First-principles data

Compound	Symmetry	System	Functional	Remark	Result
Zr2Si	I4/mcm	Si interstitial (Si(i))	PBEsol	not checked against measurements	effective energy of formation of the defect at 300 °C, stoichiometric crystal 3.89 eV
2H-MoS2	P63/mmc	N on S's site next to interstitial H, 2H polytype, at the measured lattice, charge 0, atom: N with 1 H at 1.02 Å and 3 Mo at 2.09 Å, part of the defect	HSE06 ΔSCF on r2SCAN geometries	such values missed their lab check	N 1s core-level binding energy shift relative to substitutional N on the S site in charge state -1 1.75 eV
TiAlN2	I4_1/amd	O bound to the Ti vacancy, O next to 1 N and 1 Al, one Al atom moved from its own site to a site of Ti, host N displaced off the lattice sites	r2SCAN+rVV10 on rescaled r2SCAN geometries	not checked against measurements; a site further from the vacancy may bind it more; the lone vacancy reconstructs, with one Al atom moved from its own site to a site of Ti	vacancy trapping energy of interstitial oxygen neglecting zero-point energy (positive when trapping is favorable) -0.02 eV; E_b(O–vacancy) for interstitial O (positive = bound, incl. r²SCAN ZPE) -0.04 eV
bare Mo(110) slab	-	C atom (bonded to 2 O and C, and to Mo of the surface) of intact adsorbed acetic acid, surface concentration Γ = 0.89 nm⁻²	r2SCAN on r2SCAN+rVV10 geometries	-	ground-state Bader charge of C 0.62 e; atoms-in-molecules (AIM) charge on C with the core vacancy present and its charge counted -0.13 e; gain in QTAIM electron population of the adsorbate due to the core hole (exaggerates the charge transfer) 0.69
gaseous ZnClBr	-	name: bromochlorozinc	CCSD(T)//ωB97X-D3(BJ)	-	vertical IP 11.10 eV
amorphous Ta50Si20N30 with one Ta atom replaced by Cu	-	mean across local environments, one per site	r2SCAN	a learned potential made the glass	Cu Bader charge 0.06 e; atomic volume of Cu from Bader analysis 13.0 Å3; μ(Cu) 0.0 Bohr magnetons; distance from Cu to its nearest neighbor 2.03 angstrom
vapor-phase elimination of atomic O from NbO2F to give NbOF	-	-	CCSD(T)//ωB97X-D3(BJ)	not checked against measurements; some of this molecule's thresholds have a large triples correction	bond cleavage energy at 0 K 6.91 eV
rupture of the Ge–H bond in Ge(GeH3)2F-H (a cluster representing germanium) on reaction with HF2⁻ in aqueous medium	-	with 3 extra explicit water molecules and 1 M etchant, via an associative route	LC-ωPBE-D3(BJ)/SMD//B3LYP-D4	this method missed its lab check; ωB97M-V's barriers for Ge and SiGe are far above those from measured etch rates	ΔG‡ at 25 °C (maximum rise in G from the reactants or any prior minimum) 128.7 kJ mol⁻¹; common logarithm of the transition-state theory (TST) rate per bond per second in 1 molar etchant at 25 °C -9.7
elementary step C2H6_ad → 2 CH3_ad on Al-terminated RuAl(100)	-	-	rev-vdW-DF2	this method missed its lab check	activation barrier relative to the adsorbed reactant 2.45 eV; TS energy vs. gas-phase reactant 2.25 eV
gaseous AlH2(OiPr)⁺	-	doublet, cation of: dihydrido(isopropoxo)aluminium	ωB97X-D3(BJ)	-	Al–H interatomic distance (central atom to ligand) 1.558 angstrom; Al–O interatomic distance 1.809 angstrom; H–Al–H interatomic angle 142 °; smallest angle between Al–H and Al–O bonds at the same Al atom 108 °; largest hydrogen–aluminum–oxygen bond angle 110 °
O3≡Si• dangling bond near the SiO2/Si0.75Ge0.25(001) interface, with the Si0.75Ge0.25 pseudomorphically strained to Si	-	3.6 Å into the amorphous SiO2 from interface 2, total charge 0, reaction: Si-Cl + H2O → Si-OH + HCl	HISS	one path at one site in one model; not checked against measurements	ΔE_TS relative to a lone neutral passivated DB and H2O gas 1.22 eV; energy of the final state with respect to the neutral passivated site alone and a free H2O molecule -0.23 eV
an N dangling bond (backed by two Si) near the interface of Si3N4 on the polar faces of Al0.25Ga0.75N	-	3.3 Å into the amorphous Si3N4 from interface 2, the N face, (000-1), of Al0.25Ga0.75N against Si3N4, total charge 0, reaction: N• + H2 → N-H + H	RPBE	one path at one site in one model; the released atom ends up bonded, not free; more than one step, with one saddle converged; not checked against measurements	E_a,rev 1.28 eV
native oxide of Co metal (wurtzite CoO(0001) model, 5.7 bridging OH groups per nm²)	-	acetic acid adsorbed, surface cell area 1.40 nm²	transition-state theory on HSE06-D3(BJ)//r2SCAN+rVV10	not checked against measurements	activation energy of non-dissociative desorption at 250 °C (Arrhenius) 0.73 eV; log10 k_des (k_des in s⁻¹) for desorption of the intact molecule at 150 °C 8.7; log10 k_des (k_des in s⁻¹) for desorption of the intact molecule at 250 °C 10.3; log10 k_des (k_des in s⁻¹) for desorption of the intact molecule at 350 °C 11.5; log10 k_des (k_des in s⁻¹) for desorption of the intact molecule at 450 °C 12.2
Pca2₁ Hf0.5Zr0.5O2 with 6.25% Lu on cation sites, compensated by vacancies on 1.56% of O sites	-	zero stress, one Hf15Zr15Lu2O63 special quasirandom structure (SQS)	r2SCAN+rVV10	-	average effective coordination number of O 3.4; average bond length l_av of O 2.139 angstrom
gaseous WCl5(OMe2)	-	name: pentachloro(dimethyl ether)tungsten	PBE0-D3(BJ)//ωB97X-D3(BJ)	not checked against measurements	vertical IP 8.12 eV; first adiabatic ionization energy 7.95 eV; VEA 2.84 eV; adiabatic electron affinity (EA_a) 3.07 eV; first VDE of the corresponding monoanion 3.29 eV
transition state of the gas-phase reaction Hf(CH3O)3Cp + Si(NH2)4 → Hf(NHSi(NH2)3)(CH3O)2Cp + CH3OH	-	singlet path; second reactant: a molecular model of an amino group; surface modeled: silicon nitride	ωB97X-D3(BJ)	another of the model's groups binds in the highest saddle, which may lie too low	distance between the Hf and O atoms of the bond being broken 2.30 angstrom; order of the breaking hafnium-oxygen bond from Mayer analysis 0.48; distance between the H and N atoms of the bond being broken 1.34 angstrom; order of the breaking hydrogen-nitrogen bond from Mayer analysis 0.35; bond-forming Hf···N distance 2.35 angstrom; MBO of the forming Hf–N bond 0.53
W	Im-3m	freestanding nanowire (growth direction [110], diameter 0.8 nm), 14 atoms per unit cell	r2SCAN	this method missed its lab check on elements' work functions; magnetic here, unlike the bulk, perhaps spuriously	Φ 3.96 eV
non-crystalline Si3N4 functionalized with NH2 at 4.3 groups/nm² and NH at 4.3 groups/nm²	-	surface Si atom (bonded to 3 N, and to N of the adsorbate; 1.3 Å below the adsorbate-free surface's top heavy atom) beside intact adsorbed ZrCp(NMe2)3, surface concentration Γ = 0.86 nm⁻²	PBEsol ΔSCF on r2SCAN+rVV10 geometries	its lab check passed, but had no case like this; one small patch, and a learned potential made the glass; the surface is metastable, as it has a lower form; partly dissociated, with a bond stretched by over 18%; a bond of the surface opens	Si 2p3/2 binding energy (referenced to the vacuum level of the adsorbate-free surface, calibrated to one measured line) 105.85 eV; binding energy offset of the silicon 2p3/2 photoemission peak from the substrate's own peak 0.74 eV
a-InGaO (In:Ga = 3:1)	-	Ga atom (neighbours O at 1.82, 1.84 and 1.84 Å; nearest metal Ga at 2.90 Å; 1.74 Å from the defect) with the most spin in its sphere at an O vacancy (charge +1; the missing O was bonded to 1 In and 2 Ga; nearest metals Ga at 1.7 Å, In at 2.1 Å, Ga at 2.1 Å, Ga at 3.2 Å and In at 3.2 Å)	LAK on r2SCAN geometries	a learned potential made the glass; this form is never the stable one in HSE06	s-like net spin within the atom's PAW radius 0.080 electrons; α minus β p-electron population in the atom's PAW sphere 0.103 electrons; net spin of d character in the atom's projector augmented-wave sphere 0.009 electrons
initially bare GaAs(110), after adsorbing 3.0 Cl per nm²	-	reaction HCl(g) → Cl(surface) + 1/2 H2(g), 1.35 nm² cell	rev-vdW-DF2//r2SCAN+rVV10	r2SCAN+rVV10 missed its lab check on metals; a rebuilt layer, which a real surface needn't reach	cumulative average reaction energy up to this coverage, starting from zero -0.86 eV
an isolated pair of neutral Ti and Y atoms	-	lowest electronic state found, head-on collision, by centre-of-mass energy	scalar-relativistic CCSD(T)	not checked against measurements; less sure, as one determinant describes the pair poorly	minimum internuclear distance at a collision energy of 1 eV 1.936 angstrom; minimum internuclear distance at a collision energy of 3 eV 1.758 angstrom
monoclinic HfO2	P21/c	N on O's site, threefold O site, charge -1, no free-carrier scattering, 1e20 defects/cm³, 300 K, relaxation-time approximation	PBEsol (partly with r2SCAN force constants) + T-matrix and Boltzmann transport	the same calculation in r2SCAN missed its lab check on dopants that give free carriers; the defect's scattering is probably a little low; the host's anharmonic force constants fit less well than usual	frequency below which phonons contribute 50% of κ_L 2.3 THz; phonon mean free path at 50% cumulative thermal conductivity 43 nm
Rh–ring bond cleavage in Rh(cyclo[CCHCHCHCH])(CO)2* yielding Rh(CO)2* and cyclo[CCHCHCHCH]* on an Al/Rh-terminated RhAl(110) slab	-	-	rev-vdW-DF2	this method missed its lab check; the barrier may be too low, as DFT didn't follow the whole path	activation barrier relative to the adsorbed reactant 1.26 eV
bare TiN(100) surface	-	reaction Ru(tmm)(CO)3 → RuC7H6O3* (in which its C bonds to the surface's N; Ru(tmm)(CO)3 = tricarbonyl(trimethylenemethane)ruthenium), surface cell area 1.16 nm²	rev-vdW-DF2//r2SCAN+rVV10	r2SCAN+rVV10 missed its lab check on barriers	E_a from the adsorbed state 0.56 eV; transition-state energy relative to the separated reactants -0.48 eV